Computed values

Crystal  Space group  Case  Theory  Remark  Result
RhPd3  I4/mmm  -  optB88-vdW  -  N(E) within ~0.2 eV of E$_F$ 2.155 states/eV per atom; Fermi velocity averaged over the Fermi surface 2.300 10⁵ m/s; largest atomic spin magnetic moment 0.000 μ_B
MoNi$_2$Ga intermetallic  P4/mmm  constrained to the MoNi$_2$Al lattice  BEEF-vdW  -  N(E) within ~0.2 eV of E$_F$ 0.890 states/eV per atom
GaGe$_5$ (gallium germanide)  P-3m1  -  DFT (LDA)  -  N(E) within ~0.2 eV of E$_F$ 0.453 states/eV per atom
Ta$_4$AlW$_5$ intermetallic  P4/mmm  +1% equibiaxial strain in (001)  OFR2  -  N(E) within ~0.2 eV of E$_F$ 0.682 states/eV per atom; E(ε) − E(0) 3.415 meV per atom; ⟨σ$_∥$⟩ (tension positive) 4.050 GPa
orthorhombic Ta2NbWRu2  Cmmm, No. 65  -  HSE12s  -  N(E) within ~0.2 eV of E$_F$ 0.358 states/eV per atom
Nb$_2$MoRu intermetallic  Fm-3m  -  vdW-DF-C09  -  N(E) within ~0.2 eV of E$_F$ 0.559 states/eV per atom; Fermi velocity averaged over the Fermi surface 3.659 10⁵ m/s
Sr2Sc  I4/mmm  -  hybrid DFT (HSE06)  doubtful  N(E) within ~0.2 eV of E$_F$ 1.155 states/eV per atom
Mg$_2$La$_2$Pd intermetallic  I4/mmm  +3% biaxial strain in (001), no Poisson relaxation  DFT (r2SCAN)  doubtful  N(E) within ~0.2 eV of E$_F$ 0.700 states/eV per atom
Ni$_4$InSb (nickel indium antimonide)  C2/m  -  DFT (LDA)  -  N(E) within ~0.2 eV of E$_F$ 0.634 states/eV per atom
TaPd$_2$Al intermetallic  P4/mmm  +1% equibiaxial strain in (001)  MS0  -  N(E) within ~0.2 eV of E$_F$ 0.598 states/eV per atom; Fermi velocity averaged over the Fermi surface 5.459 10⁵ m/s; E(ε) − E(0) 1.821 meV per atom; ⟨σ$_∥$⟩ (tension positive) 2.001 GPa
La$_2$CuGaSb (lanthanum copper gallium antimonide)  P4/mmm  -  r2SCAN+rVV10  -  N(E) within ~0.2 eV of E$_F$ 0.616 states/eV per atom
ordered ZrTiGe$_{0.5}$Si$_{0.5}$  P4mm  +2% equibiaxial strain in (001)  hybrid DFT (HSE06)  -  N(E) within ~0.2 eV of E$_F$ 0.611 states/eV per atom; E(ε) − E(0) 9.102 meV per atom; ⟨σ$_∥$⟩ (tension positive) 4.194 GPa
Co$_2$PtNi intermetallic  I4/mmm  -3% equibiaxial strain in (100)  AM05  -  N(E) within ~0.2 eV of E$_F$ 1.223 states/eV per atom; Fermi velocity averaged over the Fermi surface 2.766 10⁵ m/s; spin polarization P close to the Fermi level -73.15 %; largest atomic spin magnetic moment 1.758 μ_B
Cu$_3$P (copper(I) phosphide)  P6$_3$22  -  DFT (PBEsol)  -  N(E) within ~0.2 eV of E$_F$ 0.380 states/eV per atom
MgCo$_3$Al$_2$ intermetallic  P4/mmm  -  SCAN  -  N(E) within ~0.2 eV of E$_F$ 0.291 states/eV per atom
ZrMoN (zirconium molybdenum nitride)  P4/nmm  12 GPa  revTPSS  -  N(E) within ~0.2 eV of E$_F$ 0.409 states/eV per atom
ZrHf$_2$SeTe$_5$  P3m1  8 GPa  optB88-vdW  -  N(E) within ~0.2 eV of E$_F$ 0.265 states/eV per atom
LuAgSn intermetallic  P6$_3$mc  constrained to the ScAgSn lattice  r2SCAN+SOC  -  N(E) within ~0.2 eV of E$_F$ 0.140 states/eV per atom
PbGe$_3$C$_2$  P3m1  5 GPa  DFT (PBEsol)  doubtful  N(E) within ~0.2 eV of E$_F$ 0.179 states/eV per atom
V$_3$Ru intermetallic  Pm-3n  constrained to the V$_3$Co lattice  DFT (r2SCAN)  doubtful: the average over energy may be far from the value at the Fermi level itself, and can even change the other way  N(E) within ~0.2 eV of E$_F$ 0.718 states/eV per atom
TiMoRu$_6$ intermetallic  P4/mmm  -  PBEsol+SOC  -  N(E) within ~0.2 eV of E$_F$ 1.163 states/eV per atom
Nb2Cr3Mo  R-3m  +1% biaxial strain in the (0001) plane, other dimensions held  hybrid DFT (HSE06)  -  N(E) within ~0.2 eV of E$_F$ 0.592 states/eV per atom; E(ε) − E(0) 4.960 meV per atom; ⟨σ$_∥$⟩ (tension positive) 5.385 GPa
Ti4InSnC2  P-6m2  -  DFT (LDA)  -  N(E) within ~0.2 eV of E$_F$ 0.383 states/eV per atom
Mo$_2$Cu$_3$Ni intermetallic  P-6m2  -  DFT (r2SCAN)  -  N(E) within ~0.2 eV of E$_F$ 0.741 states/eV per atom; G$_{Hill}$ 43.75 GPa; Young's modulus E in the Hill approximation 122.3 GPa; elastic tensor component C$_{11}$ 275.5 GPa; elastic tensor component C$_{12}$ 235.4 GPa; elastic tensor component C$_{13}$ 111.7 GPa
Hf4RuAl  I422  -  DFT (r2SCAN)  -  N(E) within ~0.2 eV of E$_F$ 0.914 states/eV per atom; G$_{Hill}$ 38.66 GPa; Young's modulus E in the Hill approximation 105.7 GPa; elastic tensor component C$_{11}$ 191.7 GPa; elastic tensor component C$_{12}$ 125.9 GPa; elastic tensor component C$_{13}$ 95.67 GPa
LaLiZn2Al  Imm2  on the lattice of LaPdZn2Al  DFT (r2SCAN)  -  N(E) within ~0.2 eV of E$_F$ 0.799 states/eV per atom; Drude plasma energy ħω_p averaged over directions 4.708 eV; (ρλ)_avg over directions 11.21 10⁻¹⁶ Ω m²
Ni3Si  Pm-3m  +6.75% shear strain between [110] and [001]  hybrid DFT (HSE06)  -  N(E) within ~0.2 eV of E$_F$ 0.339 states/eV per atom; Fermi velocity averaged over the Fermi surface 1.991 10⁵ m/s; E(ε) − E(0) 20.23 meV per atom; tangential stress 9.275 GPa
PtCu$_3$ intermetallic  R-3m  constrained to the PtNi$_3$ lattice  DFT (LDA)  -  N(E) within ~0.2 eV of E$_F$ 0.323 states/eV per atom; Fermi velocity averaged over the Fermi surface 8.848 10⁵ m/s
B2 ruthenium aluminide  Pm-3m  -  DFT (PBEsol)  -  N(E) within ~0.2 eV of E$_F$ 0.779 states/eV per atom; Fermi velocity averaged over the Fermi surface 5.674 10⁵ m/s; Drude plasma energy ħω_p averaged over directions 7.868 eV; (ρλ)_avg over directions 5.541 10⁻¹⁶ Ω m²
TaW$_2$ intermetallic  Cmcm  -  PBEsol+SOC  -  N(E) within ~0.2 eV of E$_F$ 0.416 states/eV per atom
ordered HfSSe$_{0.5}$Te$_{0.5}$  P3m1  -  rev-vdW-DF2  -  N(E) within ~0.2 eV of E$_F$ 0.235 states/eV per atom
TaRhCo$_4$ intermetallic  F-43m  -  PBEsol+SOC  -  N(E) within ~0.2 eV of E$_F$ 1.619 states/eV per atom; largest atomic spin magnetic moment 1.298 μ_B; maximum absolute m$_{orb}$ over all atomic sites 0.076 μ_B